Simulation summary

According to mBEEF, substitutional bromine on the astatine site in AtFr (Pm-3m) (substitution level 1/16) has an energy of substitution of -0.40 eV.

According to rVV10, ZrTiSnS6 (R3) has a lattice constant a of 6.311 Å, a c lattice constant of 17.48 Å, a D_calc of 3.718 g/cm3, a mean nearest-neighbour distance of 2.494 Å and a mean interlayer distance of 5.827 Å.

According to r²SCAN, the AuCu2Y4Zn (10-10) surface (R-3m) (7.1 Å thin film) has a density of states N(E) averaged over approximately EF ± 0.2 eV of 0.843 states/eV per atom.

According to r2SCAN+rVV10, the neutral oxygen interstitial in AuIn3Ni2Y3 (P31m) (supercell size: 27 atoms, reference: pure elements) has a formation energy E_f of -4.43 eV.

According to r²SCAN, the Mg4Zn3 (0001) surface (P6_3/m) (4.6 Å thin film) (remark: doubtful) has a work function of 3.95 eV.

At the r²SCAN level, CaCu6Mg6 (C2/m) shows a density of states N(E) averaged over approximately EF ± 0.4 eV of 0.394 states/eV per atom.

At the LDA level, a neutral Rh-on-Sn antisite in Rh3Sn (P63/mmc) (24-atom cell, Sn-rich) (remark: doubtful: it includes the strain energy of another functional's geometry) shows a formation energy E_f of 2.12 eV.

According to r²SCAN, Ba substituting for Rb (9-fold site) in Rb4CdP2 (R-3m) (1 in 16) has a lattice constant a of 5.920 Å, a c lattice constant of 28.11 Å, a mean dopant–neighbour distance over the 9 closest atoms of 3.659 Å and a ΔV/V (per-atom volumes) of -0.123 %.

According to r²SCAN, S substituting for Sb in K2CaCdSb2 (P-4m2) (1 in 8) has a computed largest spacing between adjacent energy levels near the Fermi level of 0.829 eV and a computed E_LUMO − E_HOMO of 0.000 eV.

At the HSEsol level, the IrMn2N (11-20) surface (P-6m2) (9.2 Å thin film) shows a computed VBM–CBM gap of 0.00 eV.

At the HSE12 level, the ordered AlP0.2As0.2Sb0.6 (010) surface (Imm2) (4.2 Å thin film) shows an ionisation energy of 5.48 eV.

According to SevenNet-l3i5 (machine-learned potential), Ge3MgO12Zn5 (P1) has a formation energy from the elements of -1.70 eV/atom.

At the r2SCAN+rVV10 level, substitutional chromium on the platinum site (next to 1 S, 2 Se and 3 Te) in ordered PtSSe0.5Te0.5 (Cm) (substitution level 1/12) shows a lattice constant a of 12.34 Å, a unit cell dimension b of 3.704 Å, a c lattice constant of 12.44 Å, a mean dopant–neighbour distance over the 6 closest atoms of 2.588 Å and a ΔV/V (per-atom volumes) of -0.972 %.

According to HISS, the O7PV3 (11-20) surface (R3m) (4.0 Å thin film) has a computed VBM–CBM gap of 1.80 eV.

According to r²SCAN, a (11-20)-oriented slab of In2O6SnSr (thickness t ≈ 11 Å (ordered-cell indices), S substitution at the outermost O sites) has an ionisation energy of 6.75 eV.

According to r²SCAN, the LaMgPd4Sc2 (11-20) surface (R-3m) (4.6 Å thin film) has a specific surface energy of 1.14 J m-2.